First-principles data

Within B3LYP-D4/C-PCM with no outer waters, the [Cu(CH2N5)(H2O)5]⁺ cation in water (octahedral, doublet, ligand bound by 1 ring N; ligand, in any protonation state: 5-aminotetrazolate) is found to have a highest normal-mode frequency (harmonic) of 3843 cm⁻¹.
aqueous [NiF2(OH)(H2O)3]⁻ (distorted octahedral, triplet) was studied in B3LYP-D4/C-PCM with no outer waters, where its highest normal-mode frequency (harmonic) equals 3813 cm⁻¹.